Calculated properties

Crystal; Space group; Case; Functional; Result
Mo4Al3; I4/mmm; -; PBEsol; average DOS within approximately ±0.4 eV of the Fermi level 0.541 states/eV per atom
trigonal AlInLa; P31m; neutral In vacancy, pure-element reservoirs, 27-atom supercell; PBEsol; energy of formation 2.02 eV
tetragonal Cu8Ni(001) surface; I4/mmm; 7.1 Å thick film; r2SCAN; "mean NN distance 2.464 Å; film thickness (nucleus to nucleus) 5.286 Å; closest atom–atom distance 2.448 Å"
rhombohedral AuLiH2(11-20) surface; R-3m; 14.1 Å thick film; HSE06; surface energy 0.29 J/m2